According to r2SCAN, Na10Be4Si4O17 (P-43m) (remark: has imaginary modes) has a frequency of the most unstable phonon mode of -26 cm^-1 and a phonon cutoff frequency of 1098 cm^-1.
According to r2SCAN, Ca4Al6O12(SO4) (I-4) (remark: has imaginary modes) has a frequency of the most unstable phonon mode of -29 cm^-1, a phonon cutoff frequency of 1152 cm^-1 and a highest Γ-point LO phonon wavenumber of 1152 cm^-1.
According to r2SCAN+rVV10, elpasolite Cs2KScCl6 (Fm-3m) (remark: has imaginary modes) has a frequency of the most unstable phonon mode of -24 cm^-1, a phonon cutoff frequency of 357 cm^-1 and a highest Γ-point LO phonon wavenumber of 357 cm^-1.
At the r2SCAN+rVV10 level, SrYCuTe3 (Cmcm) (remark: has imaginary modes) shows a frequency of the most unstable phonon mode of -14 cm^-1, a phonon cutoff frequency of 195 cm^-1 and a highest Γ-point LO phonon wavenumber of 195 cm^-1.
According to r2SCAN+rVV10, InSbS2 (R-3m) (remark: has imaginary modes) has a frequency of the most unstable phonon mode of -69 cm^-1 and a phonon cutoff frequency of 338 cm^-1.
At the r2SCAN+U level, weberite-type Na2NiGaF7 (remark: has imaginary modes) shows a frequency of the most unstable phonon mode of -33 cm^-1, a phonon cutoff frequency of 620 cm^-1 and a highest Γ-point LO phonon wavenumber of 607 cm^-1.
According to r2SCAN+U, LiTi2O4 (P2/m) (remark: has imaginary modes) has a frequency of the most unstable phonon mode of -535 cm^-1.
At the r2SCAN+rVV10 level, Ag(NO3)2 (C2/c) (remark: has imaginary modes) shows a frequency of the most unstable phonon mode of -19 cm^-1.
According to r2SCAN, Ca2MgTeO6 (C2/m) (remark: has imaginary modes) has a frequency of the most unstable phonon mode of -123 cm^-1, a phonon cutoff frequency of 794 cm^-1 and a highest Γ-point LO phonon wavenumber of 794 cm^-1.
According to r2SCAN, Rb3PdF5 (P4/mbm) (remark: has imaginary modes) has a frequency of the most unstable phonon mode of -63 cm^-1, a phonon cutoff frequency of 572 cm^-1 and a highest Γ-point LO phonon wavenumber of 572 cm^-1.
According to r2SCAN+rVV10, ordered In0.5Al0.5Se (C2/c) (remark: has imaginary modes) has a frequency of the most unstable phonon mode of -23 cm^-1 and a phonon cutoff frequency of 426 cm^-1.
At the r2SCAN+rVV10 level, SrSnF4 (P4/nmm) (remark: has imaginary modes) shows a frequency of the most unstable phonon mode of -71 cm^-1, a phonon cutoff frequency of 486 cm^-1 and a highest Γ-point LO phonon wavenumber of 480 cm^-1.
At the r2SCAN level, BaCr5S8 (C2/m) (remark: has imaginary modes) shows a frequency of the most unstable phonon mode of -23 cm^-1 and a phonon cutoff frequency of 377 cm^-1.
At the r2SCAN level, AlVO4 (P63mc) (remark: has imaginary modes) shows a frequency of the most unstable phonon mode of -20 cm^-1, a phonon cutoff frequency of 1085 cm^-1 and a highest Γ-point LO phonon wavenumber of 1083 cm^-1.
At the r2SCAN+U level, La2ZnNiO6 (C2/m) (remark: has imaginary modes) shows a frequency of the most unstable phonon mode of -17 cm^-1 and a phonon cutoff frequency of 678 cm^-1.
At the r2SCAN level, BaCN2 (R-3c) (remark: has imaginary modes) shows a frequency of the most unstable phonon mode of -33 cm^-1, a phonon cutoff frequency of 2090 cm^-1 and a highest Γ-point LO phonon wavenumber of 2090 cm^-1.
According to r2SCAN+U, TiMoF6 (C2/m) (remark: has imaginary modes) has a frequency of the most unstable phonon mode of -59 cm^-1, a phonon cutoff frequency of 673 cm^-1 and a highest Γ-point LO phonon wavenumber of 671 cm^-1.
According to r2SCAN+rVV10, AsSe2 (C2/m) (remark: has imaginary modes) has a frequency of the most unstable phonon mode of -78 cm^-1, a phonon cutoff frequency of 291 cm^-1 and a highest Γ-point LO phonon wavenumber of 287 cm^-1.
According to r2SCAN+U, AgMnAs2O7 (C2) (remark: has imaginary modes) has a frequency of the most unstable phonon mode of -57 cm^-1.
At the r2SCAN+rVV10 level, AgBSe2 (C2/c) (remark: has imaginary modes) shows a frequency of the most unstable phonon mode of -49 cm^-1 and a phonon cutoff frequency of 712 cm^-1.
At the r2SCAN+U level, MgMn3F8 (Pm-3m) (remark: has imaginary modes) shows a frequency of the most unstable phonon mode of -144 cm^-1, a phonon cutoff frequency of 467 cm^-1 and a highest Γ-point LO phonon wavenumber of 462 cm^-1.
At the r2SCAN+U level, AlNbVO6 (P42nm) (remark: has imaginary modes) shows a frequency of the most unstable phonon mode of -136 cm^-1 and a phonon cutoff frequency of 849 cm^-1.
According to r2SCAN, BaAl2O4 (P6322) (remark: has imaginary modes) has a frequency of the most unstable phonon mode of -62 cm^-1, a phonon cutoff frequency of 980 cm^-1 and a highest Γ-point LO phonon wavenumber of 980 cm^-1.
According to r2SCAN, KScF4 (C2/m) (remark: has imaginary modes) has a frequency of the most unstable phonon mode of -49 cm^-1, a phonon cutoff frequency of 635 cm^-1 and a highest Γ-point LO phonon wavenumber of 635 cm^-1.